First-principles data

cubic BaPdSn (P2$_{1}$3)
functional: PBEsol
density of states within about 0.4 eV of the Fermi energy: 0.375 states/eV per atom
Hill-averaged shear modulus G$_{H}$: 15.25 GPa
isotropic Young's modulus in the Voigt–Reuss–Hill (VRH) scheme: 41.62 GPa
c$_{11}$: 69.38 GPa
c$_{12}$: 42.42 GPa
c$_{44}$: 16.55 GPa

rhombohedral Bi$_{2}$GeS$_{4}$ (R-3m), two-dimensional (2D) nanosheet, 1 ML
functional: HLE17
electron band mass: 0.20 m_e